Computed values

compound & symmetry & case & functional & remark & result \\
\hline
Mo adsorbed on the Si-terminated (112) surface of tetragonal MoSi$_2$ with 14.5 preadsorbed O atoms per nm² & - & surface cell area 1.24 nm² & rev-vdW-DF2 & the surface itself rearranges; the layer rearranges into a higher form than its reference, and a lower one may exist; the layer has a lower arrangement that the search missed; may include a further rebuilding of the surface & q$_{Bader}$(ads) 0.77 e; Δφ on adsorption -0.40 eV; highest harmonic vibrational frequency of the adsorbate 258 cm⁻¹ \\
bixbyite In2O3 & Ia-3 & Be on In's site, on the 24d site with 6 O neighbours at a mean 2.19 Å, with the pure elements as reservoirs & HSE06 & not checked against measurements & formation energy ΔE$_f$ with the Fermi level at the center of the bandgap 1.12 eV; energetically most favorable charge state, Fermi level halfway between VBM and CBM 1 e; ΔE$_f$(q = +3) with the Fermi energy at the VBM -1.82 eV; ΔE$_f$(q = +2) with the Fermi energy at the VBM -1.14 eV; ΔE$_f$(q = +1) with the Fermi energy at the VBM -0.18 eV; ΔE$_f$(q = -1) with the Fermi energy at the VBM 2.83 eV \\
sphalerite-structure AlN:(Zn,Ta) with 8.33 at.% Zn and 4.17 at.% Ta relative to all cations & - & stress-free, Al$_{42}$Zn$_4$Ta$_2$N$_{48}$ SQS supercell, one configuration & LDA & the same calculation in HSE06 missed its lab check & calculated energy gap (counting any defect levels) 1.3 eV \\
hydroxylated m-HfO$_2$ (001) surface, bridging OH density 7.6 nm⁻², following replacement of 5.7 OH nm⁻² by Br & - & removal of one surface atom as HfBr4(g), 1.05 nm² surface cell & r2SCAN+rVV10 & not checked against measurements; an upper bound & energy cost of removal at the easiest site found, with any ligands abstracted from the surface 4.08 eV \\
glassy InGaZnO$_4$ & - & O atom (neighbours Zn at 1.95 Å (which has 4 O), Zn at 1.99 Å (5 O), Zn at 2.07 Å (4 O), In at 2.08 Å (5 O)), undefected host, quenched structure no. 5, broadening width 1 eV, energies corrected to reproduce the experimental peak in ZnO & r2SCAN with half a core hole & not checked against measurements; a learned potential made the glass & cross section at the 1st of 3 maxima in the O K-edge NEXAFS spectrum 1.05 Mb; σ$_{abs}$ at O K-edge peak 2 of 3 1.02 Mb; σ$_{peak}$ (O K-edge XAS, peak 3 of 3) 0.69 Mb \\
LaAl & Cmcm & r2SCAN structure, axes c < b < a & r2SCAN + Boltzmann transport with a constant mean free path & this method missed its lab check; the bands' parts of the mean Hall coefficient nearly cancel, so unequal scattering could change even its sign; so anisotropic that a polycrystal's value can lie far from the mean & ordinary Hall coefficient for B ∥ a and ω$_{cτ}$ ≪ 1 at 295 K (R$_H$ < 0 for electrons) -11.8 ×10⁻¹⁰ m³/C; initial slope dρ_H/dB of the ordinary Hall resistivity for B ∥ b at 295 K (negative if electron-like) 14.0 ×10⁻¹⁰ m³/C; ordinary weak-field Hall coefficient at 295 K with the field along the c axis (negative for electron-like carriers) -14.4 ×10⁻¹⁰ m³/C; direction-averaged ordinary low-field Hall coefficient R$_H$ at 295 K (negative for electrons) -4.05 ×10⁻¹⁰ m³/C \\
monoclinic ZrO2 & P21/c & C on Zr's site, neutral, C relaxed off the site, like an interstitial beside a vacancy, 1e20 defects/cm³ & r2SCAN + T-matrix and Boltzmann transport & this method missed its lab check; the host's anharmonic force constants fit less well than usual & average inverse relaxation time for phonon-defect scattering at 1.5 THz 8.5 ns⁻¹; average inverse relaxation time for phonon-defect scattering at 2 THz 28 ns⁻¹; average inverse relaxation time for phonon-defect scattering at 3 THz 130 ns⁻¹; average inverse relaxation time for phonon-defect scattering at 4 THz 170 ns⁻¹; average inverse relaxation time for phonon-defect scattering at 6 THz 220 ns⁻¹; average inverse relaxation time for phonon-defect scattering at 8 THz 220 ns⁻¹ \\
gas-phase ion-pair formation e⁻ + Ti(NH2)2(NMe2) → Ti(NH2)2⁺ + NMe2⁻ + e⁻ & - & - & ωB97M-V//ωB97X-D3(BJ) & not checked against measurements & 0 K thermochemical limit for the reaction 9.40 eV \\
TiSi$_2$ & Fddd, No. 70 & cleavage fracture on (101) planes, C54 phase, b < a < c, cleaved at the 1.03 Å interlayer spacing, both surfaces Si-terminated & r2SCAN & - & cleavage stress σ at an opening of 0.15 Å (unrelaxed) 15.2 GPa; cleavage stress σ at an opening of 0.3 Å (unrelaxed) 24.9 GPa; cleavage stress σ at an opening of 0.45 Å (unrelaxed) 30.1 GPa; cleavage stress σ at an opening of 0.6 Å (unrelaxed) 31.8 GPa; cleavage stress σ at an opening of 0.8 Å (unrelaxed) 30.4 GPa; cleavage stress σ at an opening of 1.05 Å (unrelaxed) 25.2 GPa \\
bare Co(0001) & - & O atom (bonded to Mo, and to 3 Co of the surface) of intact adsorbed MoO2Cl2, coverage 1.19 per nm² & r2SCAN on r2SCAN+rVV10 geometries & partly dissociated, with a bond stretched by over 18%; at best metastable, as a reacted form is lower & Q$_{Bader}$ of O (ground state) -1.04 e; O Bader charge (core-hole state, incl. hole charge) -0.73 e; gain in QTAIM electron population of the adsorbate due to the core hole (exaggerates the charge transfer) 0.77 \\
an isolated pair of neutral O and As atoms & - & lowest electronic state found, head-on collision, by centre-of-mass energy & scalar-relativistic Hartree-Fock & not checked against measurements & r$_{min}$(E = 1 eV) 1.355 Å; r$_{min}$(E = 3 eV) 1.302 Å; r$_{min}$(E = 10 eV) 1.184 Å; r$_{min}$(E = 30 eV) 1.032 Å; r$_{min}$(E = 100 eV) 0.826 Å; r$_{min}$(E = 300 eV) 0.605 Å \\
clean (100) surface of TiN & - & tetrakis(dimethylamido)molybdenum adsorbed on a full inhibitor layer of butanethiol (bound by BuSH → C4H9S* + ½ H2; 5.6 per nm²), 1.78 nm² supercell & r2SCAN+rVV10 & not checked against measurements; the reference layer relaxed to a lower form & ΔE$_{ads}$ for the molecularly adsorbed state (negative = stable) -0.59 eV \\